With r2SCAN+rVV10, we obtain for Y6C2N [C2/m] a work of adhesion to Cu(001) by r2SCAN+rVV10 of 2.85 J/m², an energy of the interface with Cu(001) by r2SCAN+rVV10 of 0.19 J/m² and a wetting ratio with Cu(001) by r2SCAN+rVV10 of 0.70.

With r2SCAN+rVV10, we obtain for V2B3 [Cmcm] (partner: Cu(001)) a work of adhesion to Cu(001) by r2SCAN+rVV10 of 3.30 J/m², a wetting ratio with Cu(001) by r2SCAN+rVV10 of 0.81 and an energy of the interface with Cu(001) by r2SCAN+rVV10 of 2.37 J/m².

Calculations on Sc5W2AlB8C2 [P-6m2] (partner: Cu(001)) with r2SCAN+rVV10 yield a work of adhesion to Cu(001) by r2SCAN+rVV10 of 4.60 J/m².

With r2SCAN+rVV10, we obtain for HfNF [P21/c] (partner: Cu(001)) a work of adhesion to Cu(001) by r2SCAN+rVV10 of 0.56 J/m², a wetting ratio with Cu(001) by r2SCAN+rVV10 of 0.14 and an energy of the interface with Cu(001) by r2SCAN+rVV10 of 2.64 J/m².

Calculations on DyIr3Si2 [Imma] (partner: Cu(001)) with r2SCAN+rVV10 yield a work of adhesion to Cu(001) by r2SCAN+rVV10 of 2.95 J/m².

With r2SCAN+rVV10, we obtain for L12 Ni3Ge (partner: Cu(001)) a work of adhesion to Cu(001) by r2SCAN+rVV10 of 3.64 J/m² and a wetting ratio with Cu(001) by r2SCAN+rVV10 of 0.89.